Calculated properties

1. cubic BaTiO₃ [Pm3̄m]: r2SCAN lattice constant a 3.994 Å, crystallographic density D_x 6.078 g cm⁻³, mean nearest-neighbour distance 2.162 Å, average distance from O to its 2 nearest neighbors 1.997 Å [expt.: a = 4.01 Å (cubic, above 120 C), density 6.02 g/cm³ (cubic)]
2. PdSn₄ [Ccce], (001) slab, film 12.8 angstroms in thickness: vdW-DF-cx work function Φ 4.2 eV
3. corundum-type In2O3 [R-3c], (0001) surface, 9.8 Å film: HSE06@PBE IP 7.6 eV [expt.: In2O3 (Ia-3): ionisation energy 8.15 eV]
4. GeSi2N4 [R3m], Al substituting for Ge (4-fold site), 1 in 4: LDA substitutional energy -0.6 eV
5. CoAg [P-6m2], (11-20) surface, 6.8 Å film: RPBE density of electronic states g(E) within roughly 0.2 eV on either side of the Fermi level 1.037 states/eV per atom, near-E_F spin polarization -70.93 %, largest single-site spin moment (m_max) 1.858 μ_B
6. Rb2CdCl4 [I4/mmm], (100) surface, 13.0 Å film: PBE+D3(BJ) calculated minimum vertical band gap 3.443 eV
7. Ag6ZnSn [Pmm2]: PBE+D3 density of electronic states g(E) within roughly 0.4 eV on either side of the Fermi level 0.287 states/eV per atom
8. InGaN2 [R3m], (11-20) surface, 10.2 Å film: vdW-DF-cx (remark: doubtful: it includes the strain energy of another functional's geometry) specific surface energy 1.5 J/m^2
9. CdCl₂ [Pnnm], (001) slab, film 5.8 angstroms in thickness: PBEsol IP 7.3 eV
10. TiNbO₄, thin (010)-oriented layer, ~10 Å thick ({110} of the parent tetragonal lattice), outermost O replaced by S: r2SCAN density of electronic states g(E) within roughly 0.2 eV on either side of the Fermi level 0.497 states/eV per atom
11. CdZn5 [P-6m2], neutral Zn vacancy (site 3 of 3), 24-atom cell: r2SCAN density of electronic states g(E) within roughly 0.4 eV on either side of the Fermi level 0.243 states/eV per atom
12. fluorite-type LuH₂, (110) slab, film 3.5 angstroms in thickness: MACE-MPA-0 (machine-learned potential) specific surface energy 1.0 J/m^2
13. CoNiSi₄ [R3̄m], Pt at the Ni position, 1 of 4 replaced: PET-OMat-S (machine-learned potential) substitutional energy 0.0 eV
14. GaBAs₂ [R3m], (112̄0) slab, film 11.2 angstroms in thickness: HSE06@PBE calculated band gap E_g 1.0 eV
15. HfSnO₄ [Pmn2₁], Bi at the Sn position, 1 of 4 replaced: PBE lattice constant a 3.262 Å, b lattice parameter 9.811 Å, length of lattice vector c 4.896 Å, mean dopant–neighbour distance over the 6 closest atoms 2.224 Å, change in cell volume per atom 3.127 %
16. Fe₂CoNi₂ [Imm2]: WC density of electronic states g(E) within roughly 0.4 eV on either side of the Fermi level 0.994 states/eV per atom, near-E_F spin polarization -50.51 %, largest single-site spin moment (m_max) 2.660 μ_B
17. TaRuCoAl [P4mm], Au at the Ru position, 1 of 8 replaced: r2SCAN+rVV10 substitutional energy 1.7 eV
18. TaReS₄ [Pm], ultrathin sheet, number of layers: 1: LDA calculated band gap E_g 1.3 eV
19. In₂AlSb₂As [Imm2]: r2SCAN calculated band gap E_g 0.5 eV
20. ordered In₀.₂₅Ga₀.₂₅Al₀.₅P [Cm], (010) slab, film 9.8 angstroms in thickness: vdW-DF-cx calculated minimum vertical band gap 1.275 eV
21. ordered InP₀.₂₅As₀.₇₅ [Pm]: revPBE calculated band gap E_g 0.0 eV
22. Na3As-type Na₃Sb, (0001) slab, film 18.9 angstroms in thickness: r2SCAN calculated minimum vertical band gap 1.036 eV [expt.: Na3Sb (hexagonal, Na3As type, P63/mmc): band gap 1.1 eV (n-type)]
23. NbW₃Te₈ [Pm]: r2SCAN+D3(BJ) density of electronic states g(E) within roughly 0.4 eV on either side of the Fermi level 0.308 states/eV per atom
24. Ga₃PAs₂ [P3m1]: LDA lattice constant a 3.915 Å, length of lattice vector c 19.18 Å
25. ordered AlSe₀.₅S₀.₅ [P6̄m2], neutral Se interstitial, vs. pure elements, 32 atoms/cell: MACE-MPA-0+D3(BJ) (machine-learned potential) energy of formation -0.3 eV
26. RuNiAl₆ [P6̄m2], (112̄0) slab, film 8.4 angstroms in thickness: PBE work function Φ 4.6 eV
27. C40 NbSi2 [P6222], (0001) surface, 11.0 Å film: r2SCAN calculated band gap E_g 0.0 eV [expt.: bulk NbSi2 (P6222): band gap 0 eV (a metal, no gap)]
28. Ag₂CeYSe₄ [C2/m]: PBE0 largest single-site spin moment (m_max) 0.992 μ_B
29. NbAlN₂ [P3̄m1], (112̄0) slab, film 5.8 angstroms in thickness: LDA work function Φ 3.9 eV
30. MgZn₂S₂Se [P3m1], (112̄0) slab, film 7.9 angstroms in thickness: PBEsol (remark: doubtful: it includes the strain energy of another functional's geometry) specific surface energy 0.4 J/m^2
31. CaZrNb₂O₈ [C2], neutral O vacancy (site 1 of 4), vs. pure elements, 24 atoms/cell: SevenNet-0 (machine-learned potential) energy of formation 5.4 eV
32. OsPt₄ [R3̄m], neutral Pt vacancy (next to 12 Pt), 35-atom host supercell, Pt-rich regime: PBE+rVV10L (remark: doubtful: it includes the strain energy of another functional's geometry) energy of formation 1.0 eV